First-principles data

CH3NC(CH3)NCH/Ru(10-11) by rev-vdW-DF2 (remark: this method missed its lab check) -> formation energy (against CH4(g), NH3(g) and H2(g)) 2.45 eV
Mo(CH3C(O)CHC(CH2)O) fragment adsorbed on the (321) surface of molybdenum by RPBE//rev-vdW-DF2 (remark: the same calculation in rev-vdW-DF2 missed its lab check) -> formation energy (against Mo(s), CH4(g), H2O(g) and H2(g)) 5.22 eV